Q: What does PBEsol give for K2HgO2 (I4/mmm) (remark: doubtful: it includes the strain energy of another functional's geometry)?
A: The formation energy per atom is -1.10 eV atom⁻¹.

Task: estimate the PBE+D3(BJ) result for CuSbF2I2 (P4mm).
Answer: formation energy per atom -1.13 eV atom⁻¹

Task: estimate the PBE result for Cd2SeTe (P3m1).
Answer: formation energy per atom -0.52 eV atom⁻¹

Q: What does SevenNet-0+D3(BJ) (machine-learned potential) give for LiNbO3-type magnesium metasilicate?
A: The formation energy per atom is -2.75 eV atom⁻¹.
Experimentally, MgSiO3 (enstatite (orthorhombic), Pbca) has a formation enthalpy of -1546.8 kJ/mol (298.15 K).

Task: estimate the PBE result for Ca4PNbS8 (C2/m).
Answer: formation energy per atom -1.26 eV atom⁻¹

Task: estimate the rSCAN result for CrSBr (Pmmn) (remark: doubtful: it includes the strain energy of another functional's geometry).
Answer: formation energy per atom -1.15 eV atom⁻¹

Q: What does PBE give for Cs3NbAl2C3 (P-62m)?
A: The formation energy per atom is 0.51 eV atom⁻¹.

Q: What does RPBE give for Ba2PbSnSe6 (P4/mmm) (remark: doubtful: it includes the strain energy of another functional's geometry)?
A: The formation energy per atom is -0.69 eV atom⁻¹.

Task: estimate the SevenNet-l3i5 (machine-learned potential) result for RhCoAl2 (P4/mmm).
Answer: formation energy per atom -0.86 eV atom⁻¹

Task: estimate the BLYP result for LiAuTe (P63/mmc) (remark: doubtful: it relaxed to a cell whose proportions differ from the given one's by over 8%).
Answer: formation energy per atom -0.53 eV atom⁻¹

Q: What does PBEsol give for dicobalt phosphide (Co2P) (Fm-3m) (remark: doubtful)?
A: The formation energy per atom is -0.66 eV atom⁻¹.
As measured, Co2P (Pnma) has a formation enthalpy of -45 kcal/mol (298 K).

Q: What does PET-OMat-S (machine-learned potential) give for MgCo6Ge3Si3 (P-6m2)?
A: The formation energy per atom is -0.35 eV atom⁻¹.

Task: estimate the PBE result for BiNiO3 (P4mm).
Answer: formation energy per atom -0.90 eV atom⁻¹

Task: estimate the r2SCAN result for zinc sulphide (ZnS) (P6_3mc) (P63mc (form 1) before relaxation).
Answer: formation energy per atom -0.98 eV atom⁻¹
Experiment gives ZnS (phase not stated) a formation enthalpy of -48.5 kcal/mol, or -1.05 eV/atom (298 K).

Q: What does PBE give for Sr3CuFe2O6 (P4/mmm)?
A: The formation energy per atom is -1.87 eV atom⁻¹.

Task: estimate the SevenNet-0 (machine-learned potential) result for CSn2SiO8 (P3m1).
Answer: formation energy per atom -1.50 eV atom⁻¹